Formula  Symmetry  Case  Theory  Remark  Result
AgYMg  P-62m  (10-10) slab, slab thickness = 19.6 Å  MACE-MPA-0 (machine-learned potential)  -  surface energy 0.97 J/m2
ordered MoSe$_{0.5}$Te$_{1.5}$  Pmm2  point defect Sb$_{\mathrm{Te}}$ (site 1 of 3), 1 out of 12  rev-vdW-DF2  -  lattice constant a 3.464 Å; lattice constant c 6.008 Å; mean distance from the doped site to its 3 nearest neighbours 2.776 Å; change in volume per atom -0.894 %
ordered In$_{0.25}$Ga$_{0.75}$Te$_{0.5}$S$_{0.5}$  P3m1  point defect Sb$_{\mathrm{Te}}$ (site 2 of 2), 1 out of 8  PBE+D3(BJ)  doubtful: the moment doesn't fit the electron count, so bands are partly filled on this k-mesh  calculated gap between filled and empty levels 0.000 eV
InCs$_{6}$As$_{3}$  P2$_{1}$/m  (010) slab, slab thickness = 9.7 Å  GGA-PBE  doubtful: the gap is so narrow that the bands may be crossed or inverted  calculated band gap 0.08 eV
ZrTe5  Cmcm  sheet, 1 layer  LDA  -  cleavage energy 0.17 J/m2
PdNi  R-3m  -  GGA-PBE  -  calculated band gap 0.00 eV
ordered NiGe$_{0.5}$Si$_{0.5}$  P2$_{1}$/m  -  GGA-PBE  -  volume 13.0 Å³/atom
Sn$_{3}$CuO$_{4}$  I4mm  sheet, 2L  LDA  -  net magnetic moment 0.00 μB/atom